Computed values

Formula  Symmetry  Functional  Result  experimental value
β-HgS  F4̄3m  r²SCAN  energy of formation -0.2 eV/atom  formation enthalpy = -53.6 kJ/mol, or -0.278 eV/atom (metacinnabar, 298.15 K)
Li₂Mg₄Hf₉N₁₄  P3̄m1  r2SCAN+rVV10, for the best-conducting or the mean polarisation  photon energy at which transitions between bands give an ε2 of 1 for the best-conducting or the mean polarisation 1.13 eV  -
SbOI  Pnma  a learned potential, which relaxed it where DFT didn't  volume, as a learned potential alone relaxes it 27.30 Å³ per atom; formation energy, as a learned potential alone relaxes it -0.946 eV per atom; energy above rivals, as a learned potential alone relaxes it 42 meV per atom  -
NaBiTi₂O₆  Pc  r²SCAN  electronic permittivity 5.83; lowest optical vibration 55 cm⁻¹; highest vibration at Γ, with the longitudinal shift 891 cm⁻¹; largest principal refractive index 2.49; largest principal Born charge of Ti 6.74 e  -